According to HSE06 hybrid DFT, YBi₃O₆ (Ia-3, No. 206) has a computed least direct gap of 3.66 eV.
At the r2SCAN+rVV10 level, In₁₃N₈ (R3m, No. 160) shows a volume of 18.3 Å³/atom.
According to r2SCAN+U, MgNiO₃ (R-3, No. 148) (element: O) has an energy of a vacancy of O in a face of 1.20 eV.
According to r2SCAN meta-GGA, the (10-14) surface plane of Pd₂GaSn₃ (R-3m, No. 166) has a work function of 4.32 eV.